DFT results

Calculations on the band of the Si-H stretch of SiH bonded to three Si (the lower in wavenumber of 2 such; one mode per cell) at the reacting site after the step SiH3CH3(g) → SiH3* + CH3* (at two bonded surface atoms (bare Si and bare Si)) on otherwise hydrogen-terminated Si(110) surface (supercell cross-section 1.3 nm²) with r2SCAN+rVV10 (remark: the product may have lower forms) yield a ν̃_harm of 2141 cm⁻¹, a Morse estimate of the anharmonic vibrational wave number of 2061 cm⁻¹ and a harmonic frequency with H replaced by D of 1539 cm⁻¹.

With PBEsol on rescaled r2SCAN geometries, we obtain for a free-standing 0.69 nm thick (100) film of tetragonal NbAs (space group I4_1md) (4 atomic layers thick, top surface covered by an ordered fluorine overlayer at 2.4 atoms nm⁻², T = 300 K, current ∥ [001]) (remark: not checked against measurements; a slightly lower magnetic state may exist) a Sharvin conductance per unit width of 1.87 G₀/nm, a ballistic conductance per unit area of 0.210 ×10¹⁵ S/m², an area-normalized ballistic conductance relative to bulk of 9.48 and a σ/σ_bulk (same constant τ) of 7.61.

With r2SCAN+rVV10//rev-vdW-DF2, we obtain for the reaction WOF4(g) + CH3OH(g) → W(s) + CO2(g) + 4 HF(g) (remark: this method missed its lab check, putting depositions too far uphill) a reaction energy (electronic) of 3.13 eV, a reaction free energy ΔG(T = 200 °C, pi = 1 bar for each gas) of 1.17 eV, a reaction free energy ΔG(T = 300 °C, pi = 1 bar for each gas) of 0.78 eV and a reaction free energy ΔG(T = 400 °C, pi = 1 bar for each gas) of 0.40 eV.

Calculations on a recoiling Al atom in AlF3 (α-AlF3 (PKA with 6 bonded F), 176 atoms, 0 K, recoil ~3° off [11-20], angle to closest bond 38°, closest approach of the path 0.2 Å to the Al atom 4.8 Å ahead) with r2SCAN molecular dynamics yield a peak kinetic energy of the most energetic secondary recoil for a primary recoil of 11.9 eV of 2.3 eV, a peak kinetic energy of the most energetic secondary recoil for a primary recoil of 14.3 eV of 2.7 eV, a peak kinetic energy of the most energetic secondary recoil for a primary recoil of 17.2 eV of 3.1 eV, a peak kinetic energy of the most energetic secondary recoil for a primary recoil of 20.6 eV of 3.6 eV, a peak kinetic energy of the most energetic secondary recoil for a primary recoil of 24.8 eV of 4.0 eV and a peak kinetic energy of the most energetic secondary recoil for a primary recoil of 29.7 eV of 5.5 eV.